Computed values

Ti4MoRu3 in #123 | DFT-r2SCAN | R at λ = 450 nm 56 % | R at λ = 550 nm 60 % | R at λ = 633 nm 60 % | R at λ = 650 nm 59 %
KMnAs in #129 | DFT-HSE06 | calculated minimum direct band gap 1.87 eV
NbCuGa in #139 | DFT-r2SCAN | average Bader volume of Nb 15.9 Å³ | average Bader volume of Cu 12.9 Å³ | average Bader volume of Ga 15.7 Å³
Li2Bi(CO3)(PO4) in #4 | DFT-r2SCAN | convex hull distance ΔE_hull 41 meV/atom | E_coh per atom 5.04 eV atom⁻¹ | theoretical density 4.22 g/cm^3 | DFT+SOC formation energy -1.970 eV atom⁻¹
Y2RuRhGa in #44 | DFT-r2SCAN | electron occupation of the 4d subshell per yttrium atom 1.9 | centroid of the occupied Y 4d PDOS (E_F = 0) -2.28 eV | electron occupation of the 4d subshell per ruthenium atom 7.5 | centroid of the occupied Ru 4d PDOS (E_F = 0) -1.89 eV | electron occupation of the 4d subshell per rhodium atom 8.4 | centroid of the occupied Rh 4d PDOS (E_F = 0) -2.45 eV
SbAsP2 in R3m | r2SCAN+rVV10 | plasma frequency 2.34 eV | rms Fermi velocity ⟨v_F²⟩^(1/2) 5.77 ×10⁵ m/s | bulk resistivity × electron mean free path 55.0 ×10⁻¹⁶ Ω m² | minimum plasma energy ħω_p 1.92 eV | ħω_p (max) 2.53 eV | ρλ along the most favorable axis 49.6 ×10⁻¹⁶ Ω m²
ThB6 in Pm-3m | DFT-r2SCAN | real part of the dielectric function at 633 nm -1.2 | imaginary part of the dielectric function at 633 nm 5.9
Mn2HfWO8 in #65 | r2SCAN+U | linear pressure coefficient of E_g -49.3 meV/GPa | calculated band gap volume deformation potential 6.91 eV | calculated V(∂E_g^dir/∂V) 6.91 eV | logarithmic derivative of the magnetic moment with respect to volume 0.27 | incompressibility K 140 GPa